Within HSE, ordered Mg₂Hf₀.₅Ti₀.₅O₄ (C2/m) is found to have a computed largest gap near E_F of 4.609 eV and a computed energy separation between the highest filled and lowest empty states of 4.609 eV.
Within GGA-PBE, the (100) surface of ScNbSi2 (Pmn21) (7.4 Å film) is found to have a nearest-neighbor distance averaged over all atoms of 2.520 Å, a z_max − z_min of the slab's atomic positions of 5.813 Å and a minimum interatomic distance of 2.393 Å.
Within r2SCAN+D4, a two-dimensional (2D) nanosheet of ordered In₀.₃₇₅Ga₀.₆₂₅Se (remark: doubtful) is found to have a CBM depth below vacuum of 3.9 eV.
KYC₄ (C2/m) was studied in GGA-PBE, where its bulk modulus B_0 equals 40 GPa.
ordered Cd₀.₈Zn₀.₂S₀.₆Se₀.₄(1 0 0) (Imm2) (d_slab = 6.2 Å) was studied in GGA-PBEsol, where its E_vac − E_VBM equals 5.8 eV.
A (10-10) thin film of Sr (roughly 11 angstroms thick) was studied in HSE (remark: doubtful: this k-mesh is coarse for a metal), where its work function φ equals 2.5 eV.
Within GGA-PBE, face-centered cubic Pt is found to have a DOS within ~0.2 eV of E_F of 1.789 states/eV per atom and a mean magnitude of the group velocity on the Fermi surface of 4.238 10⁵ m/s.
Within revPBE+D3(BJ), a C atom occupying a N lattice site in wurtzite InN (12.5% C doping) is found to have a computed energy separation between the highest filled and lowest empty states of 0.000 eV.
Within GGA-PBEsol, a neutral Zn vacancy (next to 1 Se and 3 Te) in Zn2Cd2Se3Te (P3m1) (32-atom cell, from the pure elements) is found to have a ΔE_f of 2.4 eV.
Within GGA-PBEsol, ScVB₂(1 0 0) (Pmn2₁) (d_slab = 4.6 Å) is found to have a DOS within ~0.2 eV of E_F of 0.576 states/eV per atom.
Within HSEsol, marcasite-type RuSb₂(1 0 0) (Pnnm) (d_slab = 9.0 Å) is found to have a work function φ of 4.9 eV.
Within PET-MAD-S 1.6 (machine-learned potential), Sc₂Al(10-10) (P6₃/mmc) (d_slab = 12.7 Å) is found to have a surface energy of 1.6 J/m^2.